First-principles data

[CCSD(T)//PBE0-D3(BJ)] gas-phase reaction BCl2Br → BClBr + Cl (remark: not checked against measurements): DH_298 (bond dissociation enthalpy) = 485.2 kJ mol⁻¹
[DFT (r2SCAN)] oxygen vacancy near the Al2O3/GaN(0001) interface, GaN(000-1)/a-Al2O3, N face, interface 2, 1.1 Å into a-Al2O3, site coordinated by 3 Al (remark: one site in one model; one charge is only metastable; the defect moves or rebonds away from this site; not converged with the cell's size; the same calculation in HSE06 missed its lab check): energy of the -1/-2 transition level relative to the valence-band edge of GaN = 3.43 eV
[DFT (PBEsol)] anatase TiO2 supercell of 12 formula units with 1 Ti replaced by Sr and 1 O vacancy, minimum-energy configuration among those examined, symmetry P1, at zero applied stress, ideal anatase axes ordered a ≤ b (remark: not checked against measurements; the anatase cell is partly reconstructed): unit cell parameter a = 3.497 Å, b = 3.711 Å, c-axis length = 10.804 Å, formula unit volume Vfu = 35.01 Å3, maximum deviation from 90° of the angles between lattice vectors = 3.0 degrees
[transition-state theory on PBEsol] a single Ru adatom on Ru(0001) with Bi in a quarter of its top layer (remark: not checked against measurements; the search for paths was incomplete; a lower route may have been missed; the clean slab's structure differs between functionals; the added element's arrangement is assumed): per-path rate constant for hopping in the lowest-barrier direction at 25 °C = 1.5e-05 s⁻¹, per-path rate constant for hopping in the lowest-barrier direction at 100 °C = 0.047 s⁻¹, per-path rate constant for hopping in the lowest-barrier direction at 250 °C = 440 s⁻¹, per-path rate constant for hopping in the lowest-barrier direction at 400 °C = 71000 s⁻¹
[HSE06 on r2SCAN+rVV10 geometries] P in place of N at the 180° domain wall on (11-20) in wurtzite AlN, the armchair inversion boundary, charge 0, one defect per 107 Å² of wall (remark: not checked against measurements): defect–domain-wall binding energy (positive = attractive) = 0.028 eV, absolute energy difference between the two domains = 0.000 eV
[hybrid DFT (HSE06)] HfZrO4 (No. 7), Al-N pair (AlHf–NO), ordered alloy, ground-state structure in each charge state (remark: the supercell may bias an open shell's anisotropy; not checked against measurements): slope of defect formation energy vs. (001) biaxial tensile strain, charge state +1, Fermi level at VBM = -15 meV/%, ∂E_form/∂ε for [100] uniaxial loading with free lateral relaxation, tensile strain positive, charge +1, Fermi energy at the VBM = -4 meV/%
[DFT (r2SCAN)] polar Pca2₁ HfO2 containing Ba on 3.12% of cation sites together with compensating O-site vacancies on 1.56% of O sites, film orientation (001), biaxial strain -1%, one Hf31BaO63 SQS, switching path: uniform, polar ↔ spacer layer swap (remark: not checked against measurements): polarization switching barrier = 91.6 meV per formula unit, relative energy of the reversed state (initial state = 0, dopants not redistributed) = 32.7 meV per formula unit, Psp (half the switching charge along c) = 50.6 μC/cm²
[HSE06 on r2SCAN geometries] glassy InGaZnO4, O atom (bonded to 1 In, 1 Ga and 2 Zn at 1.94 to 2.21 Å), undefected host, quenched structure no. 6 (remark: such values missed their lab check; a learned potential made the glass): NQCC C_Q for ¹⁷O = -3.37 MHz
[DFT (r2SCAN)] non-crystalline In–Ga–Zn oxide with [In]:[Ga]:[Zn] = 2:1:2, O atom (bonded to 2 In, 1 Ga and 1 Zn; to 3 In and 1 Zn without the defect; 2.96 Å from the defect) at interstitial H (charge -1; as a hydroxyl; nearest metals Zn at 2.4 Å, Ga at 2.5 Å, Ga at 2.6 Å, In at 2.8 Å and Ga at 2.8 Å) (remark: such values missed their lab check; a learned potential made the glass; the structure isn't a minimum in HSE06; it may ionize in a larger cell; metals trap two of the electrons, and in HSE06 such forms are almost never as stable as charge +1; includes a lasting rearrangement of the glass): NQCC C_Q for ¹⁷O = 2.49 MHz, EFG asymmetry parameter η = 0.76
[LAK on r2SCAN geometries] amorphous In-Ga-Zn oxide (In:Ga:Zn = 3:1:2), 12 Ga atoms, defect-free, quenched sample 7 (remark: such values missed their lab check; a learned potential made the glass): average absolute nuclear quadrupole coupling constant C_Q of ⁷¹Ga across all sites = 14.9 MHz, magnitude of the ⁷¹Ga quadrupole coupling constant C_Q averaged over the 9 atoms with 4 O nearest neighbors = 14.4 MHz, magnitude of the ⁷¹Ga quadrupole coupling constant C_Q averaged over the 3 atoms with 5 O nearest neighbors = 16.1 MHz
[DFT (r2SCAN)] Σ41 (540)[001] symmetric tilt grain boundary in rock-salt TiN (remark: a lower structure may exist): distance from the center of the largest interstitial hole to the nearest nucleus = 2.14 Å
[RPBE//rev-vdW-DF2] SiHI adsorbed on the Si-terminated NiSi2(111) surface (remark: the same calculation in rev-vdW-DF2 missed its lab check; some starts fell apart, so it may be short-lived): formation energy w.r.t. SiH4(g) + HI(g) + H2(g) = -0.59 eV
[r2SCAN-D4//ωB97X-D3(BJ)] the gas-phase dissociation SFBr → SBr + F (remark: not checked against measurements): dissociation energy at 0 K = 3.41 eV
[ωB97M-V//ωB97X-D3(BJ)] ionizing electron–Ni(CO)2(OH2) collision producing Ni(CO)2 + H2O⁺ + 2e in the gas phase (remark: not checked against measurements): reaction threshold energy from thermochemistry at 0 K = 12.97 eV
[PBEsol + Landauer transport] the Σ21 (4-21)[11-2] symmetric tilt grain boundary in fcc Al (remark: the same calculation in r2SCAN missed its lab check): specific resistance = 0.284 fΩ m², mean electron reflection probability = 29.8 %, Landauer conductance per unit area = 1.051 ×10¹⁵ S/m²
[rev-vdW-DF2//r2SCAN+rVV10] clean (110) facet of W, reaction HfCp(NMe2)3 → Hf(C5H5)(NMe2)2* + NMe2* (HfCp(NMe2)3 = (cyclopentadienyl)tris(dimethylamido)hafnium) at a full inhibitor layer of acetic acid (bound by AcOH → C2H3O2* + ½ H2; 7.4 per nm²), less one molecule per cell,, slab cell with a surface area of 1.48 nm² (remark: not checked against measurements; from a constrained structure, not a true saddle; the inhibitors move aside, over an unknown barrier): ETS relative to the separated reactants = 4.92 eV, activation barrier from the adsorbed state = 5.34 eV, TS energy on the inhibited surface relative to that on the uninhibited surface, each at its best site = 7.30 eV
[a mean-field microkinetic model on rev-vdW-DF2 (worse than guessing on published processes)] thermal ALD, film: RhAl, starting surface: RhAl(110), mixed Al/Rh termination, pulse sequence: Rh(CH2CHCH2)(CO)2, Al(CH3)3, H2, doses: 10 Pa for 2 s then 100 Pa for 10 s then 100 Pa for 10 s, with 5 s purges (remark: this model missed its lab check; the model has no sink for the precursor's carbon, so any that stays limits growth; self-limited growth, off the film's composition, with solid C favoured; not yet steady): net Al GPC at 100 °C = 0.00 atoms/nm², net Rh GPC at 100 °C = 0.86 atoms/nm²
[r2SCAN+rVV10] single Co atom on suspended single-layer 1T-TiS2 with one V_S in the top face, adsorbed state reached from the upper face, periodic substrate layer of 47 atoms: Φ (atom side) = 5.60 eV
[scalar-relativistic LDA] isolated system of one neutral silicon atom and one neutral scandium atom, zero of energy at infinitely separated atoms, lowest electronic state obtained (remark: not checked against measurements): two-body interaction energy at 1.6 Å separation = 2.805 eV, two-body interaction energy at 1.8 Å separation = -0.785 eV, two-body interaction energy at 2 Å separation = -2.360 eV, two-body interaction energy at 2.2 Å separation = -2.935 eV
[hybrid DFT (HSE06)] 4H-SiC (P63mc), As on Si's site next to F on C's site, in its lowest form at each charge (remark: not checked against measurements): lowest of the three principal elastic dipole components, charge +1, Fermi level pinned to the VBM (positive = lattice dilation) = 5.4 eV, intermediate principal value of the elastic dipole tensor (positive = expansive) for charge state +1, Fermi level at the VBM = 13.0 eV, largest principal value of the elastic dipole tensor in charge state +1 with the Fermi level at the VBM (positive for lattice expansion) = 19.6 eV
[DFT (r2SCAN)] S solute at the Σ9(114)[1-10] STGB in fcc Rh, lowest-energy site, one solute atom per 1.23 nm²: closest S-Rh separation at the solute atom = 2.26 Å, S solute charge from Bader analysis = -0.33 e, V_Vor(S solute) = 13.4 Å3
[scalar-relativistic PBE0] isolated system of one neutral cobalt atom and one neutral arsenic atom, zero of energy at infinitely separated atoms, lowest electronic state obtained (remark: not checked against measurements): two-body interaction energy at 2 Å separation = -1.504 eV
[r2SCAN+rVV10] polar Pca2₁ ZrO2 containing Ba on 3.12% of cation sites together with compensating O-site vacancies on 1.56% of O sites, (111)-oriented film at -3% biaxial strain, single Zr31BaO63 special quasirandom structure: mean Bader net atomic charge on barium = 1.52 e, mean Bader net atomic charge on zirconium = 2.68 e, mean Bader net atomic charge on oxygen = -1.34 e
[r2SCAN+rVV10] one Ti atom on a free-standing InSe monolayer missing one Se atom from its upper face, in the ground-state configuration (remark: a lower state that displaces an atom of the sheet isn't counted): height relative to the layer mid-plane (negative below) = -0.10 Å, electrons lost by Ti according to Bader charge analysis = 1.11 e, Hirshfeld-partitioned spin magnetization on Ti = 0.00 μ_B, total spin moment M_tot = 0 μ_B, shortest Ti–In interatomic distance = 2.72 Å, shortest Ti–Se interatomic distance = 2.72 Å
[DFT (LDA)] non-centrosymmetric orthorhombic HfO2 (Pca2_1) with a cation-site La fraction of 12.5%, a compensating O-site vacancy fraction of 3.12% and dopant clustering on adjacent sites, cell and ions relaxed to zero stress, Hf28La4O62 cell, single-domain state, 1 along the long axis, 3 along P measured from the fluorite phase (remark: not checked against measurements; the polar phase is strongly distorted): C44 = 40 GPa, C55 = 65 GPa, C66 = 95 GPa
[B2GP-PLYP-D3(BJ)//ωB97X-D3(BJ)] gas-phase dissociative ionization e⁻ + SiMe(NH2)2 → Si(NH2)2⁺ + CH3 + 2 e⁻ (remark: not checked against measurements): reaction threshold energy from thermochemistry at 0 K = 9.75 eV
[detailed balance with unit sticking on optB88-vdW//rev-vdW-DF2] TaF4 adsorbed on N-terminated ε-TaN(10-11) (remark: the same calculation in rev-vdW-DF2 missed its lab check on binding energies): common logarithm of the desorption rate coefficient k_des in s⁻¹ at 200 °C = -28.9, common logarithm of the desorption rate coefficient k_des in s⁻¹ at 300 °C = -20.6, common logarithm of the desorption rate coefficient k_des in s⁻¹ at 400 °C = -14.9
[r2SCAN+rVV10] initially clean Mo(110) after adsorption of 3.6 H atoms per nm², A = 0.84 nm² per surface cell (remark: from a provisional projection): mean ICOHP of the intact Mo–Mo back bonds before modification, for surface Mo bonded to 1 H of the added atoms = -2.27 eV, post-modification mean ICOHP of surviving Mo-Mo back bonds at surface Mo bonded to 1 added H = -2.18 eV
[PBEsol on HSE06 geometries] monoclinic ZrO2, Zr-site Cu (CuZr), charge 0, spin 1/2, about C1 symmetry, nucleus: O with 3 Zr at 2.07 to 2.18 Å, 2.67 Å from the atom with the most spin: a_iso(¹⁷O) = -3.98 MHz, uniaxial hyperfine constant b of the oxygen-17 nucleus (A∥ = a + 2b) = -7.19 MHz, e²qQ/h for ¹⁷O = 0.95 MHz, local spin population from Voronoi analysis = 0.045 electrons
[DFT (r2SCAN)] non-crystalline In–Ga–Zn oxide with [In]:[Ga]:[Zn] = 1:3:6, O atom (bonded to 2 Ga and 1 Zn; to 2 Ga and 2 Zn without the defect; 2.53 Å from the defect) at an O vacancy holding two H (charge 0; as two H on metals; the missing O was bonded to 1 In, 1 Ga and 2 Zn; nearest metals Ga at 1.8 Å, Zn at 1.8 Å, Zn at 2.5 Å, In at 2.9 Å and Zn at 3.5 Å) (remark: not checked against measurements; a learned potential made the glass; includes a lasting rearrangement of the glass; with the core hole its sign may differ): initial-state contribution to the O 1s binding energy shift from the average over O atoms in the defect-free film = 0.03 eV, initial-state O 1s core-level binding energy shift relative to the same atom in the defect-free structure = -0.50 eV
[LAK] D019 Mg3Cd, cell and coordinates from the r²SCAN meta-GGA: product of bulk resistivity and electron mean free path for current along a, with constant mean free path = 14.0 ×10⁻¹⁶ Ω m², (ρ₀λ)_c, constant mean free path = 15.5 ×10⁻¹⁶ Ω m², resistivity scaling figure of merit ρλ (constant-λ approximation, from orientation-averaged σ) = 14.5 ×10⁻¹⁶ Ω m²
[DD-r2SCAN] MgO (No. 225), O-site P (PO), M_tot = 1 μ_B at q = 0, M_tot = 0 μ_B at q = -1 (remark: the carrier changes its orbital on the way; such barriers missed their lab check, and real ones can be far lower): classical electron capture barrier at charge 0 from the configuration coordinate diagram = 2.22 eV, Marcus-theory energy barrier to electron capture, initial charge 0 = 2.27 eV, Marcus activation energy for hole capture by the defect in charge state -1 = 2.16 eV